Task: estimate the HSE06 result for the O_i-O_i complex in C-type O3Y2 (charge +1, spin 1/2, about C1 symmetry, nucleus: O with 1 O at 1.46 Å and 3 Y at 2.23 to 2.43 Å, part of the defect, 2.72 Å from the atom with the most spin).
Answer: ¹⁷O hyperfine coupling (A_xx + A_yy + A_zz)/3 2.30 MHz, ¹⁷O anisotropic HFCC A_aniso (A∥ = A_iso + 2A_aniso) -0.78 MHz, ¹⁷O quadrupole coupling constant -18.0 MHz, η_EFG 0.07, site spin magnetisation (Voronoi-cell integration) 0.003 electrons and p contribution to the site's PAW-sphere spin magnetisation 0.003 electrons

Task: estimate the rev-vdW-DF2//r2SCAN+rVV10 result for the ligand transfer F* + AlCl(CH3)2 → Cl* + AlF(CH3)2, which hands Cl to a top Ga atom (originally bonded to 3 F and 2 O; already with 1 Cl in place of as many F) on fluorinated β-Ga2O3(010), with 11.6 F per nm² (1.37 nm² cell) (remark: not checked against measurements; the surface is metastable, as it has a lower form).
Answer: energy of the most stable bound state found, relative to the separated reactants -2.49 eV

Q: What does r2SCAN give for an In atom (bonded to 5 O; 3.66 Å from the defect) at an O vacancy (charge +2; the missing O was bonded to 1 Ga and 2 Zn; nearest metals Zn at 2.1 Å, Ga at 2.1 Å, Zn at 2.9 Å, In at 2.9 Å and Ga at 3.1 Å) in InGaZnO4 (amorphous, quench rate = 3 K/ps) (remark: such values missed their lab check, which had only other elements; a learned potential made the glass; includes a lasting rearrangement of the glass)?
A: The ¹¹⁵In nuclear quadrupole coupling constant (C_Q) is 263 MHz and the quadrupolar asymmetry is 0.75.

Task: estimate the RPBE//r2SCAN+rVV10 result for the reaction O-H* + Si3H8 → O-SiH2(SiH3)* + SiH4 (first ligand exchange) on hydroxylated α-Al2O3(0001), with 15.3 bridging OH per nm² (1.37 nm² cell) (remark: not checked against measurements).
Answer: reactant adsorption energy (negative if bound) 0.38 eV, E(separated products) − E(separated reactants) 1.21 eV, reaction energy at the best site found, after byproduct desorption and relative to the separated reactants -0.27 eV, pre-desorption reaction energy E_rxn (vs. separated reactants) 1.36 eV and energy cost of releasing the product molecule from the surface into the gas phase -0.15 eV

Task: estimate the HSE06-D3(BJ) on r2SCAN+rVV10 geometries result for a bilayer of GaSe-type Ga2SSe (S-Ga-Ga-Se from the bottom) on PtSe2 midway between AbC AccA and AbC BaaB stacking (stacking notation starts at the bottom, capitals mark anions, common in-plane lattice imposed on the layers) (remark: not checked against measurements; sensitive to the layer spacing, which this method didn't relax).
Answer: energy relative to AbC AccA stacking 26.64 meV per unit cell

Task: estimate the RPBE//r2SCAN+rVV10 result for the reaction O-H* + O-InMe2* → (O)2InMe* + CH4 (later ligand exchange; following O-H* + InMe3 → O-InMe2* + CH4; the grafted In is bonded to two O of the surface) on hydroxylated m-HfO2(001) with 7.6 bridging OH per nm² (lateral cell size 1.06 nm²) (remark: r2SCAN+rVV10 missed its lab check on barriers).
Answer: energy barrier 1.06 eV and transition-state energy relative to the adsorbed products 1.58 eV

Q: What does r2SCAN give for an additional yttrium atom in the amorphous Ta39Al14N47 matrix (starting positions at the largest voids, after relaxation, mean over sites) (remark: this method missed its lab check; a learned potential made the glass; other atoms move most in some hops; single hops understate the barrier to diffusion)?
A: The migration barrier of the lowest-energy single hop, relative to its starting site is 1.98 eV and the dissolution energy at the saddle point of the lowest-barrier hop, relative to bulk Y is 1.51 eV.

Q: What does LC-ωPBE-D3(BJ)/SMD//B3LYP-D4 give for neutral aqueous hydrolysis of SiH2(GeH3)–GeH3 (a cluster mimicking SiGe) at the Si–Ge bond (microsolvated with 1 extra H2O, in neat H2O, adduct-free direct route) (remark: this method missed its lab check; the change with temperature is unreliable; ωB97M-V's barriers for Ge and SiGe are far above those from measured etch rates)?
A: The log10 of the Eyring rate constant per bond (s⁻¹) in pure water at 80 °C is -11.7 and the log10 of the Eyring rate constant per bond (s⁻¹) in pure water at 160 °C is -8.3.

Task: estimate the harmonic transition-state theory on RPBE//rev-vdW-DF2 result for the step Rh(acac)3* → Rh(CH3C(O)CHC(CH2)O)(acac)2* + H* on the (211) face of rhodium precovered by 5.6 CO adsorbates per nm² (1.78 nm² cell, acac: acetylacetonate) (remark: any barrier to entering the layer is left out; may be too fast, as any rise to the separated fragments isn't counted).
Answer: log10 of the reactive sticking coefficient at 300 °C, neglecting site blocking by the layer -29.2

Q: What does r2SCAN give for an O atom (bonded to 4 In at 2.09 to 2.38 Å) in amorphous In-Zn oxide (In:Zn = 5:1) (defect-free, quenched sample 5) (remark: such values missed their lab check; a learned potential made the glass)?
A: The ¹⁷O quadrupole coupling constant (C_Q) is 3.26 MHz and the quadrupolar asymmetry is 0.43.

Q: What does r2SCAN give for an O atom (bonded to 2 In and 2 Zn; 3.74 Å from the defect) at interstitial H (charge -1; as a hydroxyl; nearest metals Zn at 2.5 Å, In at 2.7 Å, In at 2.8 Å, In at 3.0 Å and Zn at 3.1 Å) in amorphous indium gallium zinc oxide with an atomic ratio of In:Ga:Zn = 2:1:2 (remark: not checked against measurements; a learned potential made the glass; metals trap two of the electrons, and in HSE06 such forms are almost never as stable as charge +1; includes a lasting rearrangement of the glass; without the cell's charged background, about 0.2 eV higher per unit of positive charge; with the core hole its sign may differ)?
A: The ΔE_B(O 1s, initial state) with respect to the pristine-film O average is -0.06 eV and the initial-state O 1s core-level binding energy shift relative to the same atom in the defect-free structure is 0.05 eV.

Q: What does ωB97X-D3(BJ) give for gaseous SbCl2(OiPr)⁺ (doublet, cation of: dichloro(isopropoxo)antimony) (remark: the ion is at best metastable)?
A: The zero-point vibrational energy (ZPVE) is 2.688 eV.